DFT results

Calculations on tetragonal Co2HfSnO6 (No. 98) with r2SCAN+U+rVV10 yield a crystal density of 7.24 g cm⁻³ and an energy relative to competing phases of 113 meV per atom. Experimentally, MnS (Fm-3m) has an ordered moment of 5 μB (α, for Mn, low temperature, neutron diffraction). Calculations on α-MnS (Fm-3m) with r2SCAN+rVV10 yield a largest atomic magnetic moment of 4.28 Bohr magnetons, a saturation magnetization of 0.00 T and an energy by which FM order is favored over the best competing order of -122.6 meV per magnetic atom.